DFT results

Calculations on intermetallic Ni2CuSn (P4/mmm) with DFT (r2SCAN) yield a DOS within ~0.2 eV of E_F of 0.500 states/eV per atom, an average Fermi velocity of 5.071 10⁵ m/s, a G_VRH of 67.37 GPa, a polycrystalline Young's modulus (Hill) of 178.3 GPa, a second-order elastic constant C11 of 235.5 GPa and a second-order elastic constant C12 of 124.6 GPa. Calculations on Ti2CoPd2Si4 (titanium cobalt palladium silicide) (P-3m1) (uniaxial ε_[11-20] = +1.6%, ε_⊥ = 0) with hybrid DFT (HSE06) yield a DOS within ~0.2 eV of E_F of 0.486 states/eV per atom, a strain energy per atom of 2.963 meV atom⁻¹ and a stress along the uniaxial loading direction (positive for tension) of 3.641 GPa. Calculations on intermetallic Ag3Pd2Sn (C2) (at 7.5 GPa) with TM yield a DOS within ~0.2 eV of E_F of 0.335 states/eV per atom. With r²SCAN+SOC, we obtain for 1T-PdSe2 (applied [0001]–[1-100] shear of +2.4%) a DOS within ~0.2 eV of E_F of 0.376 states/eV per atom, an average Fermi velocity of 4.946 10⁵ m/s, a strain energy per atom of 0.590 meV atom⁻¹ and a shear component of the stress tensor of 0.382 GPa. With HSE03+SOC, we obtain for La3Ni2Ge2 (lanthanum nickel germanide) (Immm) a DOS within ~0.2 eV of E_F of 0.633 states/eV per atom. Calculations on InBPAs (R3m) with WC yield a DOS within ~0.2 eV of E_F of 0.317 states/eV per atom and an average Fermi velocity of 7.431 10⁵ m/s. Calculations on Re2WS4Se2 (P-6m2) with r²SCAN+D3(BJ) yield a DOS within ~0.2 eV of E_F of 0.442 states/eV per atom. With PBEsol+SOC, we obtain for CaLaSe2 (calcium lanthanum selenide) (P4/mmm) a DOS within ~0.2 eV of E_F of 0.347 states/eV per atom, an average Fermi velocity of 6.924 10⁵ m/s, a G_VRH of 36.38 GPa, a polycrystalline Young's modulus (Hill) of 92.01 GPa, a second-order elastic constant C11 of 111.5 GPa and a second-order elastic constant C12 of 67.24 GPa. Calculations on VCo (Pm-3m) (-1.5% uniaxial strain along [111]) with WC yield a DOS within ~0.2 eV of E_F of 1.062 states/eV per atom, an average Fermi velocity of 2.644 10⁵ m/s, a degree of spin polarisation around E_F of 68.20 % and a largest single-site spin moment (m_max) of 1.177 μB. Calculations on PbSiGe2 (Pmm2) (+1.5% (001) biaxial strain) with DFT (r2SCAN) yield a DOS within ~0.2 eV of E_F of 0.071 states/eV per atom, a strain energy per atom of 3.575 meV atom⁻¹ and an average in-plane stress (tensile positive) of 1.447 GPa. With BEEF-vdW, we obtain for intermetallic BaIrGa2 (Cmcm) (remark: doubtful) a DOS within ~0.2 eV of E_F of 0.514 states/eV per atom. With WC, we obtain for intermetallic Ti2Fe3Al (P4/mmm) (uniaxial ε_[001] = +3%, ε_⊥ = 0) a DOS within ~0.2 eV of E_F of 0.990 states/eV per atom, a strain energy per atom of 11.41 meV atom⁻¹ and a stress along the uniaxial loading direction (positive for tension) of 9.912 GPa. Calculations on intermetallic ScHf4Fe5 (P4/mmm) with MS-B86bl yield a DOS within ~0.2 eV of E_F of 0.238 states/eV per atom. Calculations on Rb2UBr6 (rubidium uranium bromide) (Fm-3m) (+1.5% (001) biaxial strain) with DFT-PBEsol (remark: doubtful) yield a DOS within ~0.2 eV of E_F of 1.111 states/eV per atom and a degree of spin polarisation around E_F of 100 %. Calculations on Y6NiGe2 (yttrium nickel germanide) (P-62m) (+2% (10-10) biaxial strain) with vdW-DF3-opt1 yield a DOS within ~0.2 eV of E_F of 1.379 states/eV per atom. With MS2, we obtain for Ta3Os (Pm-3n) (+1.5% uniaxial strain along [110], other dimensions held) a DOS within ~0.2 eV of E_F of 0.593 states/eV per atom. With MS2, we obtain for intermetallic NaGaBi (C2/m) (applied [100]–[010] shear of +3.6%) a DOS within ~0.2 eV of E_F of 0.113 states/eV per atom. With DFT-PBEsol, we obtain for intermetallic FePd2PtNi4 (Pmmm) a DOS within ~0.2 eV of E_F of 1.209 states/eV per atom, a degree of spin polarisation around E_F of -56.88 %, a G_VRH of 91.13 GPa, a polycrystalline Young's modulus (Hill) of 240.3 GPa, a largest single-site spin moment (m_max) of 3.004 μB and a Poisson's ratio (Voigt–Reuss–Hill average) of 0.319. With DFT-PBEsol, we obtain for Ti4GaC2Se (P-6m2) a DOS within ~0.2 eV of E_F of 0.265 states/eV per atom, a G_VRH of 124.3 GPa, a polycrystalline Young's modulus (Hill) of 295.9 GPa, a second-order elastic constant C11 of 328.2 GPa, a second-order elastic constant C12 of 74.53 GPa and a second-order elastic constant C13 of 82.64 GPa. With DFT-PBEsol, we obtain for PuAsTe (P4/nmm) a DOS within ~0.2 eV of E_F of 2.411 states/eV per atom, a degree of spin polarisation around E_F of 90.53 % and a largest single-site spin moment (m_max) of 4.683 μB. With WC, we obtain for Cu7Sb (copper antimonide) (Fm-3m) a DOS within ~0.2 eV of E_F of 0.347 states/eV per atom. Calculations on AsSe2 (P-3m1) with AM05 yield a DOS within ~0.2 eV of E_F of 0.685 states/eV per atom. Calculations on Sc6RuSe2 (scandium ruthenium selenide) (P-62m) with DFT (LDA) yield a DOS within ~0.2 eV of E_F of 1.029 states/eV per atom. With DFT-PBEsol, we obtain for Ba2SnAsBi (Cmc2_1) a DOS within ~0.2 eV of E_F of 0.148 states/eV per atom. Calculations on WNb4 (C2/m) with vdW-DF3-opt2 yield a DOS within ~0.2 eV of E_F of 1.212 states/eV per atom. Calculations on TiTa2Ge2 (P4/mbm) with DFT (r2SCAN) yield a DOS within ~0.2 eV of E_F of 0.297 states/eV per atom. Calculations on intermetallic MnAg2 (C2/m) (+1.5% (010) biaxial strain) with DFT (r2SCAN) yield a DOS within ~0.2 eV of E_F of 0.413 states/eV per atom and a largest single-site spin moment (m_max) of 4.135 μB. With DFT-PBEsol, we obtain for intermetallic LaAuCuGa2 (P4/nmm) ((001) biaxial strain, ε_∥ = +1%, ε_⊥ = 0) a DOS within ~0.2 eV of E_F of 0.595 states/eV per atom and an average in-plane stress (tensile positive) of 2.036 GPa. Calculations on intermetallic SrCa2Ga4 (Immm) with DFT (r2SCAN) yield a DOS within ~0.2 eV of E_F of 0.542 states/eV per atom. Calculations on HfTi4N5 (hafnium titanium nitride) (I4/mmm) (uniaxial strain ∥ [110]: +0.75%) with DFT-PBEsol yield a DOS within ~0.2 eV of E_F of 0.411 states/eV per atom, a strain energy per atom of 1.014 meV atom⁻¹ and a stress along the uniaxial loading direction (positive for tension) of 4.178 GPa. With DFT-PBEsol, we obtain for Ni2AuIn (P4/mmm) (+0.75% biaxial strain in the (100) plane) a DOS within ~0.2 eV of E_F of 0.319 states/eV per atom, an average Fermi velocity of 3.835 10⁵ m/s, a strain energy per atom of 0.982 meV atom⁻¹ and an average in-plane stress (tensile positive) of 1.670 GPa. Calculations on HgSiSe (P3m1) (at 3 GPa) with DFT (LDA) yield a DOS within ~0.2 eV of E_F of 0.298 states/eV per atom and an average Fermi velocity of 8.762 10⁵ m/s.